crystal, symmetry, system, functional, remark, result, lab value
Br on S's site in free-standing monolayer 2H-WS2, -, -, HSE06, such values missed their lab check, transition level above valence band (+1/0) 1.48 eV; transition level below conduction band (+1/0) 0.88 eV; transition level relative to the vacuum level (+1/0) -4.63 eV; transition level above valence band (0/-1) 2.41 eV; transition level below conduction band (0/-1) -0.05 eV; transition level relative to the vacuum level (0/-1) -3.71 eV, -
adatom of Sn on free-standing puckered monolayer SnS, -, -, r²SCAN+rVV10+SOC, such values missed their lab check, transition level above valence band (0/-1) 1.51 eV; transition level below conduction band (0/-1) 0.27 eV; transition level relative to the vacuum level (0/-1) -3.45 eV, -
3C-silicon carbide, -, "missing C atom complexed with a missing Si atom, in its lowest form at each charge", HSE06, not checked against measurements, transition level above valence band (+1/0) 1.12 eV; pressure coefficient of the transition level's height above the valence band (+1/0) -11 meV/GPa; pressure coefficient of the transition level's depth below the conduction band (+1/0) 9 meV/GPa, -
gallium(III) phosphide, -, substitutional Si impurity at the Ga site, HSE06, not converged with the cell's size; this method missed its lab check, transition level above valence band (+1/0) 2.09 eV; transition level below conduction band (+1/0) 0.17 eV, "GaP (zincblende, F-43m): defect level below the conduction band 82.1 meV (for Si, donor), defect level below the conduction band 0.082 eV (for Si, donor)"
quartz (silicon dioxide), "P3221, trigonal", "substitutional As impurity at the O site, net spin 1 μB at charge 0 and 0 μB at charge -1", r2SCAN, a lower state was found; this method missed its lab check, transition level above valence band (0/-1) 4.28 eV; transition level below conduction band (0/-1) 2.33 eV, -
alpha-Si3N4, P31c, interstitial Ti, DD-RSH-CAM, a lower state may be missing; less sure for a partly filled d or f shell; a charge may not be stable; the carriers may be the host's own; this method missed its lab check, transition level above valence band (-3/-4) 7.03 eV; transition level below conduction band (-3/-4) 0.22 eV, -
IGZO, "P2/m, monoclinic", "substitutional Pt impurity at the Ga site, with its cations ordered, net spin 1 μB at charge +2 and 0 μB at charge +1", HSE06, -, transition level above valence band (+2/+1) 0.42 eV; transition level below conduction band (+2/+1) 2.60 eV, -
zinc-blende boron nitride, -, "substitutional Ni impurity at the B site, in its lowest form at each charge", r2SCAN, not checked against measurements, transition level above valence band (0/-1) 2.42 eV; pressure coefficient of the transition level's height above the valence band (0/-1) 5 meV/GPa; pressure coefficient of the transition level's depth below the conduction band (0/-1) -2 meV/GPa, -